At the HSE06 on r2SCAN geometries level, the recoil ejection of Si from the surface of HF-modified H-Si(111) (originally one H on each top Si, 1.7 HF/nm² added) (kick along the outward normal to the Si atom and not to its ligands, which has 1 Si-Si, 2 Si-F and 1 Si-H bonds to the surface or its ligands and lies 0.65 Å below the highest atom, 1.15 nm² cell at 0 K) (remark: the same calculation in r2SCAN missed its lab check on differences between elements' cohesive energies) shows a frozen-atom removal energy (to take neutral Si far away with every atom frozen) of 15.53 eV.
At the LAK with a full core hole on r2SCAN geometries level, an O atom (of a hydroxyl; neighbours Ga at 2.10 Å (which has 6 O), In at 2.29 Å (6 O), Zn at 2.32 Å (5 O); H at 0.989 Å; 0.99 Å from the defect) at interstitial H (charge +1; as a hydroxyl; nearest metals Ga at 2.5 Å, Zn at 2.6 Å, Zn at 2.8 Å, In at 2.9 Å and In at 2.9 Å) in amorphous In-Ga-Zn oxide (In:Ga:Zn = 2:3:1) (1 eV broadening, energy scale calibrated to ZnO's measured peak) (remark: such values missed their lab check; a learned potential made the glass) shows an onset of the O K-edge absorption (where the cross-section reaches 0.25 Mb) of 533.47 eV, a centroid of the O K-edge absorption (over 528 to 548 eV) of 539.19 eV, a peak energy of the O K-edge absorption (1st of 2 peaks) of 536.2 eV and a peak energy of the O K-edge absorption (2nd of 2 peaks) of 539.8 eV.
According to RPBE//r2SCAN+rVV10, the reaction RuCp2 → Ru(C5H5)* + C5H5* (dissociative adsorption) on clean Ir(111) (surface cell area 1.02 nm²) (remark: not checked against measurements) has an adsorption energy before reaction (negative if bound) of 0.43 eV.
At the DFT (PBEsol) level, Hf$_{0.5}$Zr$_{0.5}$O$_{2}$:(La,P) in the polar Pca2₁ phase, on 3.12% and 3.12% of cation sites respectively (σ = 0, single SQS configuration, Hf$_{15}$Zr$_{15}$LaPO$_{64}$) shows a mean static permittivity (at fixed strain) of 25.4, a static permittivity along the long axis a (at fixed strain) of 21.8, a static permittivity along b (at fixed strain) of 27.5 and a static permittivity along the polar axis c (at fixed strain) of 26.8.
According to r2SCAN meta-GGA, Hf on Al's site next to a vacancy of N in wurtzite AlN (space group P63mc) (net spin 1 μB at charge +1 and 2 μB at charge 0) (remark: such values missed their lab check) has an emission width at 0 K (electron capture at charge +1) of 0.50 eV and an emission width at 0 K (hole capture at charge 0) of 0.47 eV.
At the r2SCAN with a full core hole level, an O atom (of a hydroxyl; neighbours Ga at 1.99 Å (which has 6 O), In at 2.21 Å (5 O), In at 2.51 Å (6 O); H at 0.982 Å; 0.98 Å from the defect) at interstitial H (charge +1; as a hydroxyl; nearest metals Ga at 2.4 Å, In at 2.6 Å, In at 2.7 Å, Zn at 2.8 Å and In at 3.0 Å) in amorphous oxide with a metal composition of In:Ga:Zn = 3:1:1 (remark: such values missed their lab check; a learned potential made the glass) shows a shift of the onset of the O K-edge absorption (relative to the same atom without the defect) of 1.93 eV and a shift of the centroid of the O K-edge absorption (relative to the same atom without the defect) of 0.79 eV.
At the r2SCAN + T-matrix level, C substituting for O in monoclinic hafnium oxide (three-coordinate oxygen site, defect charge -2) (remark: not checked against measurements; the defect's scattering is probably a little low; a charged defect's resonance can depend on the cell's size; the host's anharmonic force constants fit less well than usual) shows a lowest resonant phonon-scattering frequency (sharp or broad, from the scattering phase shifts) of 8.1 THz.
At the r2SCAN+rVV10//rev-vdW-DF2 level, SiH$_{3}$N(CH$_{3}$)$_{2}$(ads) → SiH$_{2}$N(CH$_{3}$)$_{2}$(ads) + H(ads) on Si-terminated CoSi$_{2}$(111), CH$_{2}$CHCH$_{2}$-precovered at 6.3 nm⁻² (1.12 nm² surface supercell) (remark: the same calculation in rev-vdW-DF2 missed its lab check on clean surfaces' barriers; the surface itself rearranges; the search may have missed a lower arrangement of the layer; no saddle, and the path may rise further) shows an energy of the proposed path's top above the adsorbed reactant of 1.92 eV and an energy of the proposed path's top relative to the gas-phase reactant of 1.52 eV.
According to harmonic transition-state theory on rev-vdW-DF2, the decomposition of adsorbed SiH$_{2}$I$_{2}$ to adsorbed SiH$_{2}$I and adsorbed I on silicon-terminated tetragonal WSi$_{2}$(112) with 5.6 preadsorbed iodine atoms per square nanometer (1.24 nm² surface supercell) (remark: this method missed its lab check on clean surfaces' barriers; the surface itself rearranges; the layer rearranges into a higher form than its reference, and a lower one may exist; an adsorbed state may be short-lived; the layer has a lower arrangement that the search missed; may include a further rebuilding of the surface) has a log10 of the backward rate constant in s⁻¹ (300 °C, per site at unit coverages) of 3.5.
At the r2SCAN ΔSCF level, an O atom (of a hydroxyl; neighbours In at 2.08 Å (which has 6 O), In at 2.13 Å (6 O), Zn at 2.15 Å (5 O); H at 1.005 Å; 1.01 Å from the defect) at interstitial H (charge +1; as a hydroxyl; nearest metals In at 2.5 Å, Ga at 2.5 Å, In at 2.6 Å, In at 2.7 Å and Zn at 2.8 Å) in amorphous In-Ga-Zn oxide (In:Ga:Zn = 3:1:2) (remark: a learned potential made the glass; without the cell's charged background, about 0.2 eV higher per unit of positive charge) shows a core-level O 1s binding-energy shift (relative to its element's mean in the defect-free film) of 1.18 eV.
At the r2SCAN meta-GGA level, an In atom (bonded to 5 O; to 6 O without the defect; 2.24 Å from the defect) at an O vacancy (charge +2; the missing O was bonded to 4 In; nearest metals In at 2.2 Å, In at 2.4 Å, In at 2.5 Å, In at 2.5 Å and In at 3.0 Å) in amorphous oxide with a metal composition of In:Ga:Zn = 3:2:1 (remark: not checked against measurements; a learned potential made the glass; without the cell's charged background, about 0.2 eV higher per unit of positive charge; with the core hole its sign may differ) shows an initial-state In 1s binding-energy shift (relative to its element's mean in the defect-free film) of -0.20 eV and an initial-state In 1s binding-energy shift (relative to the same atom without the defect) of 0.26 eV.
At the HSE06 on r2SCAN geometries level, a Ga atom (neighbours O at 1.78, 1.85 and 1.86 Å; H at 1.57 Å; nearest metal Zn at 2.83 Å; 1.57 Å from the defect) at an O vacancy holding two H (charge 0; as two H on metals; the missing O was bonded to 2 Ga and 1 Zn; nearest metals Ga at 1.7 Å, Zn at 1.8 Å, Ga at 2.1 Å, Ga at 3.0 Å and Ga at 3.3 Å) in amorphous Ga-Zn-O with Ga:Zn = 2:1 (remark: such values missed their lab check; a learned potential made the glass) shows a quadrupole coupling C_Q of ⁷¹Ga of 15.9 MHz and a field-gradient asymmetry η of 0.78.
At the HSE06 hybrid DFT level, silver atom replacing molybdenum in a free-standing 2H-MoSe$_{2}$ monolayer (remark: not checked against measurements) shows a formation energy when neutral (from fcc Ag and bcc Mo) of 5.99 eV.
According to DFT (PBEsol), the band of the O-H stretch of weakly hydrogen-bonded OH bonded to two Zn (the higher in wavenumber of 2 such; one mode per cell) at the reacting site before the step O-MoO2Cl* + H2O → O-MoO2(OH)* + HCl (earlier: MoO2Cl2 binds at O-H and loses Cl as HCl) on amorphous InGaZnO$_{4}$ with a surface OH density of 6.9 nm⁻² (1.2 nm² supercell) (remark: not checked against measurements; one small patch, and a learned potential made the glass; rough, from few k-points) has an infrared intensity (per cell, summed over both in-plane directions) of 120 km/mol.
According to r2SCAN+rVV10, a shorted capacitor of wurtzite Al0.86B0.14N (0001) between N-ended WN(0001) electrodes (8 cation planes thick, ordered alloy with zigzag chains of the rarer cation, NiAs-type WN strained to fit the film, abrupt single-domain model, planes counted from the interface that the polarization points away from) (remark: not checked against measurements; the electrode is strained by up to 5.5%; an electrode reconstructed) has a density of states at the Fermi level in cation plane 1 of 0.0050 per eV per cation, a density of states at the Fermi level in cation plane 2 of 0.012 per eV per cation, a density of states at the Fermi level in cation plane 3 of 0.0011 per eV per cation, a density of states at the Fermi level in cation plane 4 of 0.00034 per eV per cation, a density of states at the Fermi level in cation plane 5 of 0.00056 per eV per cation and a density of states at the Fermi level in cation plane 6 of 0.0014 per eV per cation.
According to rev-vdW-DF2, the saddle-point configuration for an inward F hop at the (Si,Ti)-terminated Ti$_{5}$Si$_{3}$(0001) surface (the weakest-bound atom of a 4.2 F atoms/nm² adlayer (2 per cell), others kept on the surface, between its most stable site within 2.15 Å below the surface and that 2.15–4.3 Å deep) has a largest displacement of a host atom (in the cell, from all its F atoms together) of 0.19 Å and a strain energy of the host lattice (in the cell, from all its F atoms together) of 0.61 eV.